Computed values

We ran PBE on a substitutional S impurity at the As site (S<sub>As</sub>) in Al<sub>3</sub>InAsPSb<sub>2</sub> in Pmm2, No. 25 (sublattice concentration 1/4) and found that its energy of substitution is 0.36 eV.
We ran PBEsol on a substitutional W impurity at the Nb site (W<sub>Nb</sub>) (next to 3 C and 3 N) in Nb<sub>3</sub>CN<sub>2</sub> in P-6m2, No. 187 (sublattice concentration 1/12) and found that its energy of substitution is 0.49 eV.
When Si substituting for N in rock-salt ScN in Fm-3m (1 in 16) is calculated with MACE-MPA-0 (machine-learned potential), the energy of substitution is 6.16 eV.
When a substitutional As impurity at the C site (As<sub>C</sub>) (next to 1 Si and 3 Ti) in TiSiC<sub>2</sub> in P3m1, No. 156 (-1.5% biaxial strain in the (0001) plane (indexed on the ordered cell), 1 in 16) is calculated with PBEsol, the energy of substitution is 2.07 eV.
We ran PBE on a substitutional Al impurity at the Ge site (Al<sub>Ge</sub>) (site 2 of 9) in Si<sub>3</sub>Ge<sub>9</sub>N<sub>16</sub> in P1, No. 1 (sublattice concentration 1/9) and found that its energy of substitution is -0.98 eV.
We ran LDA on a substitutional Fe impurity at the Co site (Fe<sub>Co</sub>) in NiCoSi<sub>4</sub> in P4/mmm, No. 123 (sublattice concentration 1/4) (remark: doubtful: it includes the strain energy of another functional's geometry) and found that its energy of substitution is 0.29 eV.
We ran PBEsol on a substitutional Sn impurity at the Ga site (Sn<sub>Ga</sub>) (site 2 of 4) in Al<sub>2</sub>Ga<sub>4</sub>As<sub>5</sub>N in Pm, No. 6 (sublattice concentration 1/8) and found that its energy of substitution is 0.94 eV.
When a substitutional Ge impurity at the In site (Ge<sub>In</sub>) in rhombohedral indium oxide (sublattice concentration 1/12) is calculated with RPBE (remark: doubtful: it includes the strain energy of another functional's geometry), the energy of substitution is 0.95 eV.
When a substitutional Si impurity at the B site (Si<sub>B</sub>) in boron thiophosphate (BPS<sub>4</sub>) in I-4, No. 82 (sublattice concentration 1/5) is calculated with PBE, the energy of substitution is 1.08 eV.
We ran PET-OMat-S+D3(BJ) (machine-learned potential) on a substitutional P impurity at the Se site (P<sub>Se</sub>) in Zn<sub>2</sub>MgS<sub>2</sub>Se in P3m1, No. 156 (+1.5% biaxial strain in the (0001) plane (indexed on the ordered cell), 1 in 4) and found that its energy of substitution is 1.88 eV.
We ran WC on O substituting for N (site 5 of 6) in GaAl2N3 in P3m1 (1 in 24) (remark: doubtful: it includes the strain energy of another functional's geometry) and found that its energy of substitution is -0.37 eV.
When Sc substituting for Ti in TiTaSi4 in C2 (1 in 5) is calculated with r2SCAN+SOC (remark: doubtful: it includes the strain energy of another functional's geometry), the energy of substitution is -0.03 eV.
We ran MACE-MPA-0 (machine-learned potential) on a substitutional Si impurity at the Ge site (Si<sub>Ge</sub>) in Al<sub>3</sub>Pd<sub>4</sub>Ge in R3, No. 146 (sublattice concentration 1/4) and found that its energy of substitution is -0.32 eV.
When B substituting for C (site 1 of 2) in Si3CGe2 in Cm (1 in 6) is calculated with r²SCAN, the energy of substitution is -0.60 eV.
When a substitutional Al impurity at the Sn site (Al<sub>Sn</sub>) (6-fold site) in shandite Sn<sub>2</sub>Co<sub>3</sub>S<sub>2</sub> (sublattice concentration 1/8) is calculated with MACE-MPA-0 (machine-learned potential), the energy of substitution is -0.13 eV.
We ran r²SCAN on N substituting for S in Rh3Pb2S2 in R-3m (1 in 8) and found that its energy of substitution is 2.36 eV.